When a defect pair of O-site N and O-site Cl in m-O2Zr (charge +3, spin 1/2, on the O site with 3 Zr at a mean 2.09 Å and the O site with 3 Zr at a mean 2.09 Å, about C1 symmetry, nucleus: O with 1 N at 1.37 Å and 3 Zr at 2.26 to 2.29 Å, 1.37 Å from the atom with the most spin) is calculated with HSE, the ¹⁷O A_iso is -13.7 MHz, the electron–nuclear dipolar coupling constant T for ¹⁷O (A∥ = A_iso + 2T) is -24.1 MHz, the ¹⁷O quadrupolar coupling constant CQ is -11.1 MHz, the electric field gradient asymmetry parameter is 0.51, the ∫(ρ↑ − ρ↓) dV over the atom's Voronoi cell is 0.132 electrons and the s-orbital spin population in the atom's PAW sphere is 0.002 electrons.
When interstitial Ir in monoclinic HfO2 [P21/c] (charge +2, spin 1/2, about Ci symmetry, nucleus: O with 1 Ir at 2.01 Å and 3 Hf at 2.13 to 2.23 Å, 2.01 Å from the atom with the most spin, mean of 2 alike) is calculated with r2SCAN on HSE06 geometries (remark: in a test radical the isotropic part was over 25% off the all-electron value), the ¹⁷O A_iso is -3.67 MHz and the electron–nuclear dipolar coupling constant T for ¹⁷O (A∥ = A_iso + 2T) is -3.86 MHz.